monoclinic HfO₂(010) sandwiched between TiN(001) electrodes, Ti atom (bonded to 5 N at 1.99 to 2.14 Å and 1 F at 2.16 Å; bonded to the added F; in the electrode's outer plane) at interstitial F (2.0 Å into the monoclinic HfO2(010) from the electrode's outer plane) in a stack by PBEsol ΔSCF on r²SCAN geometries (remark: atoms' shifts narrowly missed their lab check; one small model of the interface; the stack has a lower, rebuilt form; includes a wider rearrangement of the stack; atoms move off their sites) → Ti 2p core-level shift relative to the same atom in the defect-free structure -0.06 eV, Ti 2p core-level shift in the initial-state approximation, with respect to the same atom in the absence of the defect -0.09 eV, final-state component of the Ti 2p CLS vs. the same atom in the defect-free cell 0.03 eV
orthorhombic Hf0.5Zr0.5O2 between TiN(111) electrodes with 5.6 more O per nm², Ti atom (bonded to 1 O at 2.00 Å and 6 N at 2.12 to 2.23 Å; bonded to the added O; 2.5 Å into the electrode from the electrode's outer plane that the polarization points away from) at interstitial O (2.6 Å into the electrode from the electrode's outer plane that the polarization points towards) in a stack by LAK ΔSCF on r²SCAN geometries (remark: atoms' shifts narrowly missed their lab check; one small model of the interface; the oxide has a head-to-head domain wall) → Ti 2p core-level shift relative to the same atom in the defect-free structure 0.35 eV
anatase (titania), Hᵢ center, charge +1, atom: Ti with 6 O at 1.90 to 2.18 Å, 2.6 Å from the defect by PBEsol ΔSCF on r²SCAN geometries (remark: such values missed their lab check, which had only other elements) → ΔBE(Ti 2p) vs. defect-free bulk 0.14 eV